Relaxed structures from a DFT study of Sc on Al's site at the threading edge (a-type) dislocation in AlN (P63mc)

They can include metastable forms and reference structures, such as a clean host or a free molecule. Learned potentials proposed many of the starting structures, and made any amorphous part.

The defect in the perfect supercell (Al335N336Sc, charge -2), relaxed in r2SCAN:
672
Lattice="17.088 -18.8346 0 20.1949 18.8346 0 0 0 9.9566" pbc="T T T"
N 15.534 -14.343 1.886
N 18.642 -14.343 1.887
N 21.752 -14.348 1.881
N 10.871 -11.658 1.883
N 13.975 -11.653 1.884
N 17.088 -11.653 1.881
N 20.2 -11.652 1.884
N 23.305 -11.657 1.883
N 9.319 -8.968 1.883
N 12.424 -8.965 1.883
N 15.533 -8.965 1.883
N 18.643 -8.965 1.883
N 21.752 -8.964 1.883
N 24.857 -8.968 1.883
N 7.767 -6.279 1.883
N 10.873 -6.277 1.883
N 13.98 -6.276 1.883
N 17.088 -6.276 1.883
N 20.196 -6.276 1.883
N 23.303 -6.276 1.883
N 26.409 -6.278 1.883
N 29.515 -6.28 1.883
N 6.216 -3.59 1.883
N 9.322 -3.588 1.883
N 12.428 -3.587 1.883
N 15.535 -3.586 1.883
N 18.642 -3.586 1.883
N 21.748 -3.586 1.883
N 24.855 -3.587 1.883
N 27.96 -3.588 1.883
N 31.066 -3.591 1.883
N 1.558 -0.901 1.886
N 4.665 -0.9 1.881
N 7.771 -0.897 1.883
N 10.876 -0.897 1.883
N 13.982 -0.896 1.883
N 17.088 -0.896 1.883
N 20.194 -0.896 1.883
N 23.3 -0.896 1.883
N 26.406 -0.897 1.883
N 29.511 -0.898 1.883
N 32.617 -0.901 1.881
N 35.724 -0.901 1.887
N 3.113 1.791 1.886
N 6.222 1.795 1.884
N 9.326 1.794 1.883
N 12.43 1.794 1.883
N 15.536 1.794 1.883
N 18.641 1.794 1.883
N 21.747 1.794 1.883
N 24.852 1.794 1.883
N 27.956 1.794 1.883
N 31.06 1.795 1.884
N 34.169 1.791 1.887
N 7.771 4.486 1.883
N 10.877 4.485 1.883
N 13.982 4.484 1.883
N 17.088 4.484 1.883
N 20.194 4.484 1.883
N 23.3 4.484 1.883
N 26.406 4.484 1.883
N 29.512 4.485 1.883
N 32.618 4.486 1.882
N 9.323 7.176 1.883
N 12.428 7.174 1.883
N 15.535 7.173 1.883
N 18.641 7.173 1.883
N 21.748 7.173 1.883
N 24.854 7.174 1.883
N 27.96 7.175 1.883
N 10.875 9.865 1.883
N 13.98 9.863 1.883
N 17.087 9.863 1.883
N 20.194 9.863 1.883
N 23.301 9.863 1.883
N 26.408 9.863 1.883
N 15.532 12.551 1.883
N 18.641 12.552 1.883
N 21.748 12.552 1.883
N 24.856 12.551 1.883
N 17.084 15.238 1.884
N 20.195 15.242 1.881
N 23.304 15.239 1.884
N 17.086 -17.04 1.993
Al 13.978 -15.246 2.469
Al 17.088 -15.234 2.502
Al 20.197 -15.245 2.469
Al 12.424 -12.554 2.473
Al 21.751 -12.554 2.472
Al 15.532 -12.547 2.472
Al 18.644 -12.546 2.472
Al 10.873 -9.864 2.473
Al 13.979 -9.86 2.473
Al 17.088 -9.86 2.472
Al 20.197 -9.859 2.473
Al 23.303 -9.864 2.473
Al 26.409 -9.865 2.473
Al 9.321 -7.175 2.473
Al 12.427 -7.172 2.473
Al 15.534 -7.172 2.473
Al 18.642 -7.171 2.473
Al 21.749 -7.172 2.473
Al 24.855 -7.174 2.473
Al 27.961 -7.176 2.473
Al 4.664 -4.49 2.473
Al 7.769 -4.486 2.472
Al 10.875 -4.483 2.473
Al 13.981 -4.483 2.473
Al 17.088 -4.482 2.473
Al 20.195 -4.482 2.473
Al 23.302 -4.483 2.473
Al 26.407 -4.485 2.473
Al 29.513 -4.487 2.472
Al 3.114 -1.8 2.471
Al 6.218 -1.796 2.472
Al 9.323 -1.794 2.472
Al 12.429 -1.793 2.473
Al 15.535 -1.793 2.473
Al 18.641 -1.793 2.473
Al 21.747 -1.793 2.473
Al 24.853 -1.794 2.473
Al 27.959 -1.795 2.473
Al 31.064 -1.797 2.472
Al 34.168 -1.801 2.472
Al 1.563 0.892 2.5
Al 4.669 0.894 2.472
Al 7.773 0.896 2.473
Al 10.878 0.897 2.473
Al 13.983 0.897 2.473
Al 17.088 0.897 2.473
Al 20.194 0.897 2.473
Al 23.3 0.897 2.473
Al 26.405 0.896 2.473
Al 29.509 0.896 2.473
Al 32.613 0.894 2.472
Al 35.718 0.891 2.502
Al 6.217 3.589 2.472
Al 9.323 3.588 2.473
Al 12.429 3.587 2.473
Al 15.535 3.587 2.473
Al 18.641 3.587 2.473
Al 21.747 3.587 2.473
Al 24.853 3.587 2.473
Al 27.959 3.588 2.473
Al 31.065 3.589 2.473
Al 7.769 6.279 2.473
Al 10.875 6.278 2.473
Al 13.981 6.277 2.473
Al 17.088 6.277 2.473
Al 20.194 6.277 2.473
Al 23.301 6.277 2.473
Al 26.407 6.278 2.473
Al 29.513 6.279 2.473
Al 12.427 8.967 2.473
Al 15.534 8.967 2.473
Al 18.641 8.967 2.473
Al 21.748 8.967 2.473
Al 24.855 8.967 2.473
Al 27.962 8.968 2.473
Al 13.979 11.656 2.473
Al 17.087 11.656 2.472
Al 20.194 11.656 2.473
Al 23.302 11.656 2.472
Al 26.41 11.657 2.473
Al 15.53 14.344 2.473
Al 18.64 14.346 2.472
Al 21.748 14.346 2.472
Al 20.194 17.037 2.468
N 13.977 -15.245 4.367
N 17.088 -15.236 4.404
N 20.199 -15.244 4.367
N 12.425 -12.554 4.372
N 21.751 -12.554 4.372
N 15.532 -12.547 4.37
N 18.644 -12.547 4.37
N 10.873 -9.864 4.372
N 13.979 -9.86 4.372
N 17.088 -9.861 4.372
N 20.197 -9.859 4.372
N 23.303 -9.864 4.372
N 26.409 -9.866 4.372
N 9.321 -7.175 4.372
N 12.427 -7.172 4.372
N 15.534 -7.172 4.372
N 18.642 -7.171 4.372
N 21.749 -7.172 4.372
N 24.855 -7.174 4.372
N 27.961 -7.176 4.372
N 4.664 -4.489 4.372
N 7.769 -4.486 4.372
N 10.875 -4.484 4.372
N 13.982 -4.483 4.372
N 17.088 -4.482 4.372
N 20.195 -4.482 4.372
N 23.301 -4.483 4.372
N 26.407 -4.485 4.372
N 29.513 -4.487 4.372
N 3.114 -1.801 4.369
N 6.218 -1.796 4.372
N 9.323 -1.794 4.372
N 12.429 -1.793 4.372
N 15.535 -1.793 4.372
N 18.641 -1.793 4.372
N 21.747 -1.793 4.372
N 24.853 -1.794 4.372
N 27.959 -1.795 4.372
N 31.064 -1.797 4.372
N 34.169 -1.801 4.37
N 1.562 0.891 4.402
N 4.669 0.894 4.37
N 7.773 0.896 4.372
N 10.878 0.897 4.372
N 13.983 0.897 4.372
N 17.088 0.897 4.372
N 20.194 0.897 4.372
N 23.3 0.897 4.372
N 26.405 0.896 4.372
N 29.509 0.895 4.372
N 32.613 0.894 4.37
N 35.72 0.891 4.404
N 6.217 3.589 4.372
N 9.323 3.588 4.372
N 12.429 3.587 4.372
N 15.535 3.587 4.372
N 18.641 3.587 4.372
N 21.747 3.587 4.372
N 24.853 3.587 4.372
N 27.959 3.588 4.372
N 31.066 3.588 4.372
N 7.769 6.279 4.372
N 10.875 6.278 4.372
N 13.981 6.277 4.372
N 17.088 6.277 4.372
N 20.194 6.277 4.372
N 23.301 6.277 4.372
N 26.407 6.278 4.372
N 29.514 6.279 4.372
N 12.427 8.967 4.372
N 15.534 8.967 4.372
N 18.641 8.967 4.372
N 21.748 8.967 4.372
N 24.855 8.967 4.372
N 27.962 8.968 4.372
N 13.979 11.656 4.372
N 17.087 11.656 4.372
N 20.195 11.656 4.372
N 23.302 11.657 4.372
N 26.41 11.657 4.372
N 15.53 14.345 4.372
N 18.64 14.346 4.372
N 21.749 14.346 4.372
N 20.194 17.035 4.367
Al 17.088 -17.041 4.977
Al 15.524 -14.339 4.961
Al 18.652 -14.34 4.961
Al 21.752 -14.348 4.961
Al 10.872 -11.658 4.962
Al 13.977 -11.653 4.96
Al 17.088 -11.655 4.962
Al 20.199 -11.653 4.96
Al 23.304 -11.657 4.962
Al 9.32 -8.969 4.962
Al 12.425 -8.965 4.962
Al 15.534 -8.965 4.961
Al 18.642 -8.965 4.962
Al 21.751 -8.965 4.962
Al 24.856 -8.968 4.962
Al 7.768 -6.279 4.962
Al 10.874 -6.277 4.962
Al 13.981 -6.276 4.962
Al 17.088 -6.276 4.962
Al 20.195 -6.276 4.962
Al 23.302 -6.276 4.962
Al 26.408 -6.278 4.962
Al 29.514 -6.28 4.962
Al 6.216 -3.59 4.961
Al 9.322 -3.588 4.961
Al 12.428 -3.587 4.962
Al 15.535 -3.586 4.962
Al 18.641 -3.586 4.962
Al 21.748 -3.586 4.962
Al 24.854 -3.587 4.962
Al 27.96 -3.589 4.962
Al 31.066 -3.59 4.961
Al 1.557 -0.912 4.96
Al 4.664 -0.899 4.961
Al 7.77 -0.898 4.961
Al 10.876 -0.897 4.962
Al 13.982 -0.896 4.962
Al 17.088 -0.896 4.962
Al 20.194 -0.896 4.962
Al 23.3 -0.896 4.962
Al 26.406 -0.897 4.962
Al 29.512 -0.898 4.962
Al 32.618 -0.9 4.962
Al 35.725 -0.912 4.96
Al 3.121 1.798 4.96
Al 6.221 1.794 4.96
Al 9.325 1.794 4.961
Al 12.43 1.794 4.962
Al 15.535 1.794 4.962
Al 18.641 1.794 4.962
Al 21.747 1.794 4.962
Al 24.852 1.794 4.962
Al 27.957 1.794 4.962
Al 31.062 1.794 4.96
Al 34.161 1.797 4.96
Al 7.77 4.485 4.961
Al 10.876 4.485 4.962
Al 13.982 4.484 4.962
Al 17.088 4.484 4.962
Al 20.194 4.484 4.962
Al 23.3 4.484 4.962
Al 26.406 4.484 4.962
Al 29.512 4.485 4.962
Al 32.619 4.486 4.962
Al 9.322 7.176 4.962
Al 12.428 7.174 4.962
Al 15.535 7.174 4.962
Al 18.641 7.174 4.962
Al 21.748 7.174 4.962
Al 24.854 7.174 4.962
Al 27.961 7.175 4.962
Al 10.874 9.865 4.962
Al 13.98 9.863 4.962
Al 17.087 9.863 4.962
Al 20.194 9.863 4.962
Al 23.301 9.863 4.962
Al 26.408 9.864 4.962
Al 15.532 12.552 4.961
Al 18.64 12.553 4.962
Al 21.748 12.553 4.961
Al 24.856 12.552 4.961
Al 17.084 15.24 4.96
Al 20.195 15.242 4.961
Al 23.305 15.241 4.96
N 17.088 -17.041 6.917
N 15.517 -14.334 6.852
N 18.658 -14.335 6.852
N 21.755 -14.346 6.862
N 10.87 -11.657 6.861
N 13.974 -11.651 6.859
N 17.088 -11.655 6.862
N 20.202 -11.65 6.859
N 23.306 -11.656 6.861
N 9.319 -8.968 6.861
N 12.424 -8.964 6.861
N 15.533 -8.965 6.861
N 18.643 -8.964 6.861
N 21.752 -8.964 6.861
N 24.857 -8.967 6.861
N 7.767 -6.279 6.861
N 10.873 -6.276 6.861
N 13.98 -6.276 6.861
N 17.088 -6.276 6.861
N 20.196 -6.276 6.861
N 23.303 -6.276 6.861
N 26.409 -6.278 6.861
N 29.515 -6.28 6.861
N 6.216 -3.59 6.861
N 9.322 -3.588 6.861
N 12.428 -3.587 6.861
N 15.535 -3.586 6.861
N 18.642 -3.586 6.861
N 21.748 -3.586 6.861
N 24.855 -3.587 6.861
N 27.96 -3.588 6.861
N 31.066 -3.591 6.861
N 1.558 -0.92 6.851
N 4.664 -0.899 6.862
N 7.771 -0.897 6.861
N 10.876 -0.897 6.861
N 13.982 -0.896 6.861
N 17.088 -0.896 6.861
N 20.194 -0.896 6.861
N 23.3 -0.896 6.861
N 26.406 -0.897 6.861
N 29.511 -0.898 6.861
N 32.618 -0.9 6.862
N 35.725 -0.92 6.852
N 3.129 1.801 6.851
N 6.225 1.795 6.859
N 9.327 1.795 6.86
N 12.431 1.794 6.861
N 15.536 1.794 6.861
N 18.641 1.794 6.861
N 21.747 1.794 6.861
N 24.852 1.794 6.861
N 27.956 1.794 6.861
N 31.058 1.795 6.859
N 34.153 1.801 6.852
N 7.772 4.486 6.861
N 10.877 4.485 6.861
N 13.982 4.484 6.861
N 17.088 4.484 6.861
N 20.194 4.484 6.861
N 23.3 4.484 6.861
N 26.406 4.484 6.861
N 29.511 4.486 6.861
N 32.616 4.487 6.862
N 9.323 7.176 6.861
N 12.429 7.174 6.861
N 15.535 7.173 6.861
N 18.641 7.173 6.861
N 21.748 7.173 6.861
N 24.854 7.174 6.861
N 27.96 7.175 6.861
N 10.875 9.865 6.861
N 13.98 9.863 6.861
N 17.087 9.862 6.861
N 20.195 9.862 6.861
N 23.301 9.863 6.861
N 26.408 9.863 6.861
N 15.532 12.55 6.861
N 18.64 12.551 6.861
N 21.748 12.551 6.861
N 24.857 12.55 6.86
N 17.083 15.236 6.859
N 20.194 15.239 6.862
N 23.306 15.236 6.859
Al 17.087 -15.201 7.425
Al 12.424 -12.553 7.45
Al 21.752 -12.552 7.45
Al 4.664 -4.491 7.45
Al 1.593 0.873 7.424
Al 35.689 0.874 7.426
Al 6.219 3.589 7.45
Al 31.064 3.588 7.45
Al 18.639 14.344 7.45
Al 21.75 14.345 7.45
Al 13.976 -15.245 7.451
Al 20.2 -15.244 7.451
Al 15.528 -12.543 7.452
Al 18.648 -12.543 7.452
Al 10.873 -9.864 7.451
Al 13.978 -9.859 7.45
Al 17.088 -9.86 7.451
Al 20.198 -9.858 7.45
Al 23.304 -9.863 7.451
Al 26.409 -9.865 7.451
Al 9.321 -7.175 7.451
Al 12.426 -7.172 7.451
Al 15.534 -7.171 7.451
Al 18.642 -7.171 7.451
Al 21.75 -7.171 7.451
Al 24.855 -7.174 7.451
Al 27.961 -7.176 7.451
Al 7.769 -4.486 7.451
Al 10.875 -4.483 7.451
Al 13.981 -4.483 7.451
Al 17.088 -4.482 7.451
Al 20.195 -4.482 7.451
Al 23.302 -4.483 7.451
Al 26.407 -4.485 7.451
Al 29.513 -4.487 7.451
Al 3.114 -1.807 7.451
Al 6.218 -1.797 7.45
Al 9.323 -1.794 7.451
Al 12.429 -1.793 7.451
Al 15.535 -1.793 7.451
Al 18.641 -1.793 7.451
Al 21.747 -1.793 7.451
Al 24.853 -1.794 7.451
Al 27.959 -1.795 7.451
Al 31.064 -1.797 7.451
Al 34.168 -1.807 7.452
Al 4.675 0.896 7.451
Al 7.775 0.897 7.45
Al 10.878 0.897 7.451
Al 13.983 0.897 7.451
Al 17.088 0.897 7.451
Al 20.194 0.897 7.451
Al 23.3 0.897 7.451
Al 26.404 0.897 7.451
Al 29.507 0.896 7.45
Al 32.607 0.896 7.452
Al 9.324 3.588 7.451
Al 12.429 3.587 7.451
Al 15.535 3.587 7.451
Al 18.641 3.587 7.451
Al 21.747 3.587 7.451
Al 24.853 3.587 7.451
Al 27.959 3.588 7.451
Al 7.77 6.28 7.45
Al 10.875 6.278 7.451
Al 13.981 6.277 7.451
Al 17.088 6.277 7.451
Al 20.194 6.277 7.451
Al 23.301 6.277 7.451
Al 26.407 6.278 7.451
Al 29.513 6.279 7.451
Al 12.427 8.967 7.451
Al 15.534 8.967 7.451
Al 18.641 8.966 7.451
Al 21.748 8.966 7.451
Al 24.855 8.967 7.451
Al 27.961 8.968 7.451
Al 13.979 11.656 7.451
Al 17.087 11.656 7.451
Al 20.194 11.656 7.45
Al 23.302 11.656 7.45
Al 26.41 11.656 7.451
Al 15.53 14.343 7.45
Al 20.195 17.034 7.451
N 17.089 -15.079 9.301
N 13.975 -9.851 9.35
N 17.088 -9.852 9.35
N 20.201 -9.851 9.35
N 4.669 -4.497 9.35
N 3.131 -1.828 9.35
N 6.225 -1.8 9.349
N 31.058 -1.801 9.35
N 1.699 0.812 9.299
N 35.583 0.811 9.301
N 4.702 0.892 9.35
N 7.783 0.896 9.35
N 29.499 0.895 9.35
N 15.525 14.336 9.35
N 21.75 14.343 9.35
N 13.98 -15.247 9.354
N 20.196 -15.246 9.354
N 12.423 -12.552 9.35
N 21.753 -12.551 9.35
N 15.518 -12.518 9.35
N 18.658 -12.517 9.35
N 10.872 -9.863 9.35
N 23.304 -9.863 9.35
N 26.409 -9.865 9.35
N 9.322 -7.175 9.35
N 12.426 -7.169 9.35
N 15.534 -7.169 9.35
N 18.642 -7.169 9.35
N 21.75 -7.169 9.35
N 24.855 -7.174 9.35
N 27.96 -7.177 9.35
N 7.771 -4.487 9.35
N 10.876 -4.483 9.35
N 13.982 -4.482 9.35
N 17.088 -4.481 9.35
N 20.195 -4.481 9.35
N 23.301 -4.482 9.35
N 26.406 -4.485 9.35
N 29.511 -4.488 9.35
N 9.326 -1.795 9.35
N 12.43 -1.793 9.35
N 15.536 -1.792 9.35
N 18.641 -1.792 9.35
N 21.747 -1.793 9.35
N 24.852 -1.794 9.35
N 27.956 -1.796 9.35
N 34.15 -1.829 9.35
N 10.881 0.897 9.35
N 13.984 0.897 9.35
N 17.089 0.897 9.35
N 20.194 0.897 9.35
N 23.299 0.897 9.35
N 26.402 0.896 9.35
N 32.58 0.892 9.35
N 6.22 3.59 9.35
N 9.325 3.588 9.35
N 12.43 3.587 9.35
N 15.535 3.587 9.35
N 18.641 3.587 9.35
N 21.747 3.587 9.35
N 24.853 3.587 9.35
N 27.958 3.588 9.35
N 31.062 3.589 9.35
N 7.77 6.28 9.35
N 10.875 6.278 9.35
N 13.981 6.277 9.35
N 17.088 6.277 9.35
N 20.194 6.277 9.35
N 23.301 6.277 9.35
N 26.407 6.278 9.35
N 29.512 6.279 9.35
N 12.427 8.967 9.35
N 15.534 8.966 9.35
N 18.641 8.966 9.35
N 21.748 8.966 9.35
N 24.855 8.967 9.35
N 27.962 8.968 9.35
N 13.977 11.654 9.35
N 17.086 11.655 9.35
N 20.195 11.655 9.35
N 23.303 11.655 9.35
N 26.412 11.655 9.35
N 18.639 14.343 9.35
N 20.194 17.038 9.354
Sc 17.089 -17.04 9.868
Al 15.519 -14.304 9.939
Al 18.657 -14.303 9.94
Al 21.755 -14.347 9.939
Al 10.87 -11.657 9.94
Al 23.306 -11.656 9.94
Al 13.968 -11.641 9.942
Al 17.088 -11.645 9.937
Al 20.208 -11.64 9.942
Al 9.319 -8.968 9.94
Al 12.423 -8.961 9.94
Al 15.533 -8.962 9.939
Al 18.643 -8.962 9.939
Al 21.753 -8.961 9.94
Al 24.857 -8.967 9.94
Al 7.768 -6.28 9.94
Al 10.873 -6.276 9.94
Al 13.98 -6.275 9.94
Al 17.088 -6.274 9.94
Al 20.196 -6.274 9.94
Al 23.303 -6.275 9.94
Al 26.408 -6.278 9.94
Al 29.514 -6.281 9.94
Al 6.218 -3.592 9.939
Al 9.322 -3.588 9.94
Al 12.428 -3.586 9.94
Al 15.535 -3.586 9.94
Al 18.642 -3.586 9.94
Al 21.748 -3.586 9.94
Al 24.854 -3.587 9.94
Al 27.959 -3.589 9.94
Al 31.064 -3.593 9.939
Al 1.585 -0.933 9.939
Al 4.672 -0.904 9.936
Al 7.774 -0.898 9.939
Al 10.877 -0.897 9.94
Al 13.983 -0.896 9.94
Al 17.088 -0.896 9.94
Al 20.194 -0.896 9.94
Al 23.3 -0.896 9.94
Al 26.405 -0.897 9.94
Al 29.508 -0.899 9.939
Al 32.61 -0.904 9.937
Al 35.696 -0.934 9.94
Al 3.154 1.784 9.939
Al 6.236 1.795 9.941
Al 9.33 1.794 9.94
Al 12.431 1.794 9.94
Al 15.536 1.794 9.94
Al 18.641 1.794 9.94
Al 21.747 1.794 9.94
Al 24.851 1.794 9.94
Al 27.952 1.794 9.94
Al 31.046 1.795 9.942
Al 34.128 1.783 9.94
Al 7.772 4.487 9.94
Al 10.877 4.485 9.94
Al 13.982 4.484 9.94
Al 17.088 4.484 9.94
Al 20.194 4.484 9.94
Al 23.3 4.484 9.94
Al 26.405 4.485 9.94
Al 29.51 4.486 9.94
Al 32.617 4.488 9.939
Al 9.323 7.176 9.94
Al 12.428 7.174 9.94
Al 15.535 7.173 9.94
Al 18.641 7.173 9.94
Al 21.747 7.173 9.94
Al 24.854 7.174 9.94
Al 27.96 7.175 9.94
Al 10.874 9.865 9.94
Al 13.98 9.862 9.94
Al 17.087 9.862 9.94
Al 20.194 9.862 9.94
Al 23.301 9.862 9.94
Al 26.409 9.863 9.94
Al 15.53 12.547 9.94
Al 18.641 12.55 9.94
Al 24.858 12.548 9.94
Al 21.748 12.55 9.94
Al 17.077 15.226 9.941
Al 20.195 15.239 9.939
Al 23.311 15.226 9.941
